Calculated properties

ωB97M-V//r²SCAN+rVV10 run on OH-covered amorphous SiO2 (4.1 nm⁻²), etch step (*O)2SiF2 + HF(g) → (*O)SiF3 + *OH (HF breaking the Si-O back bond, with a neighbouring group of the surface as the proton's relay), at a site where one Si atom starts bonded to F at 1.58, F at 1.58, O at 1.59, O at 1.61 Å, 1.45 nm² cell (remark: not checked against measurements; one patch of a glass that a learned potential made; one site of one small amorphous model; the surface is metastable, as it has a lower form) finished: reactant adsorption energy before reaction (negative means binding) = -0.57 eV